{"compound": "h-BN", "space_group": "P63/mmc", "system": "B-N pair (B_N–N_B), at the measured lattice, charge +1, spin 1/2, about Cs symmetry, nucleus: B with 2 N at 1.38 to 1.41 Å and 1 B at 1.69 Å, 2.41 Å from the atom with the most spin", "method": "hybrid DFT (HSE06)", "quadrupole coupling eQVzz/h of ¹¹B [MHz]": 4.30, "field-gradient asymmetry η": 0.39, "net spin on the atom (in its Voronoi cell) [electrons]": 0.024, "net s spin on the atom (in its PAW sphere) [electrons]": -0.001, "net p spin on the atom (in its PAW sphere) [electrons]": 0.005}